DFT results

r2SCAN meta-GGA run on Ca2MnPt2 in Immm finished: net magnetic moment = 0.00 μB per atom
r2SCAN meta-GGA run on cadmium beryllium oxide CdBeO₂ in #122 finished: net magnetic moment = 0.00 μB per atom
r2SCAN meta-GGA run on zirconium copper germanide Zr₂CuGe₄ in #38 finished: net magnetic moment = 0.00 μB per atom
r2SCAN meta-GGA run on Mn₃SnN antiperovskite (remark: the magnetic order is undecided) finished: net magnetic moment = 0.00 μB per atom [observed: saturation moment per atom = 0.396 μB (perovskite, ferromagnetic, per Mn atom)]
r²SCAN+U+rVV10 run on Ba₂La₄CuPtO₁₀ in #65 (remark: the magnetic order is undecided) finished: net magnetic moment = 0.06 μB per atom
r²SCAN+rVV10 run on CaGa₂Te₂S₂ in #166 finished: net magnetic moment = 0.00 μB per atom
r2SCAN meta-GGA run on BaSrMgTeO₆ in #129 finished: net magnetic moment = 0.00 μB per atom
r2SCAN meta-GGA run on cubic perovskite SrNbO3 in Pm-3m finished: net magnetic moment = 0.00 μB per atom
HSE06+D3 run on CsC2NS2O4F6 in C2/c finished: net magnetic moment = 0.00 μB per atom
r2SCAN meta-GGA run on vanadium ruthenium boride V₂RuB₂ in #65 finished: net magnetic moment = 0.00 μB per atom
r²SCAN+rVV10 run on Na2BaS2 in P-3m1 finished: net magnetic moment = 0.00 μB per atom
r²SCAN+U+rVV10 run on Ni2Te3O8 in C2/c finished: net magnetic moment = 0.00 μB per atom
r2SCAN meta-GGA run on Sc-Ni compound ScNi₃ in #221 finished: net magnetic moment = 0.15 μB per atom
r2SCAN meta-GGA run on calcium manganese zirconium fluoride Ca₃MnZr₄F₂₄ in #221 (remark: the magnetic order is undecided) finished: net magnetic moment = 0.16 μB per atom
r²SCAN+U run on Co(NO₃)₂·2H₂O in #14 finished: net magnetic moment = 0.00 μB per atom
r2SCAN meta-GGA run on SiAs in #160 finished: net magnetic moment = 0.00 μB per atom
r2SCAN meta-GGA run on FeAlGe in Fddd finished: net magnetic moment = 0.58 μB per atom
HSE06 hybrid DFT run on rubidium silver vanadium chloride Rb₂AgVCl₆ in #87 (remark: the magnetic order is undecided) finished: net magnetic moment = 0.00 μB per atom
r2SCAN meta-GGA run on La₅AsS₄ in #71 finished: net magnetic moment = 0.00 μB per atom
r2SCAN meta-GGA run on Zr-Ti compound ZrTi₃ in #194 finished: net magnetic moment = 0.00 μB per atom
r2SCAN meta-GGA run on calcium palladium phosphide Ca₃Pd₄P₄ in #47 finished: net magnetic moment = 0.00 μB per atom
r²SCAN+rVV10 run on ScAsS4 in P-1 finished: net magnetic moment = 0.00 μB per atom
r2SCAN meta-GGA run on cerium yttrium sulfide CeY₄S₇ in #8 (remark: the magnetic order is undecided) finished: net magnetic moment = 0.00 μB per atom
r²SCAN+rVV10 run on silver mercury gallium telluride AgHg₂GaTe₄ in #121 finished: net magnetic moment = 0.00 μB per atom
r2SCAN meta-GGA run on Sc-Au-Al compound Sc₄AuAl₃ in #123 finished: net magnetic moment = 0.00 μB per atom
r²SCAN+rVV10 run on Li₅PS₄Cl₂ in #38 finished: net magnetic moment = 0.00 μB per atom
r2SCAN meta-GGA run on Li₄Ca₃Si₂N₆ in #12 finished: net magnetic moment = 0.00 μB per atom
r2SCAN meta-GGA run on strontium sulfide SrS₃ in #41 finished: net magnetic moment = 0.00 μB per atom
DFT (PBEsol) run on V-Ru-In compound V₂Ru₃In in #123 finished: net magnetic moment = 0.00 μB per atom
r2SCAN meta-GGA run on Cu3Au-type Mn₃Sb finished: net magnetic moment = 0.79 μB per atom
r²SCAN+rVV10 run on silver copper iodide AgCuI₂ in #122 finished: net magnetic moment = 0.00 μB per atom
r2SCAN meta-GGA run on lithium barium iron nitride LiBa₂Fe₂N₃ in #15 finished: net magnetic moment = 0.00 μB per atom